Calculated properties

A C atom (in C8H23OSb2Si2; bonded to 3 H and Si; one of 6 alike) of the adsorbed product of the step O-Sb(OEt)2* + Sb(SiMe3)3 → O-Sb(OEt)(Sb(SiMe3)2)* + SiMe3(OEt) (earlier: Sb(OEt)3 binds at O-H and loses OEt as EtOH) on α-cristobalite SiO2(101) with 4.9 single silanols per nm² (coverage 0.61 per nm²) was studied in r2SCAN on r2SCAN+rVV10 geometries (remark: the product may have lower forms; less sure, as electrons probably drifted into a level that the hole pulls down), where its C Bader charge (core-hole state, incl. hole charge) equals -1.36 e and its adsorbate's uptake of Bader electrons in response to core ionisation (overstates the charge transfer) equals 0.07.
Within r2SCAN on r2SCAN+rVV10 geometries, a C atom (bonded to O and Co, and to O of the surface) of intact adsorbed dicobalt hexacarbonyl tert-butylacetylene on clean monoclinic HfO$_{2}$($\bar{1}$11) surface (adsorbate coverage of 0.76 per nm²) (remark: at best metastable, as a reacted form is lower; less sure, as electrons probably drifted into a level that the hole pulls down) is found to have a C Bader charge (core-hole state, incl. hole charge) of 0.47 e and an adsorbate's uptake of Bader electrons in response to core ionisation (overstates the charge transfer) of 0.70.
A C atom (bonded to 3 H and C; one of 4 alike) of intact adsorbed Hf(NEtMe)4 on bare cubic TaN(100), distorted (coverage 0.65 per nm²) was studied in r2SCAN on r2SCAN+rVV10 geometries (remark: the thin slab distorts; the surface is metastable, as it has a lower form; the hole is probably overscreened in this small cell; a charge-transfer final state, so the main line may lie higher), where its C Bader charge (core-hole state, incl. hole charge) equals -1.19 e and its adsorbate's uptake of Bader electrons in response to core ionisation (overstates the charge transfer) equals 0.83.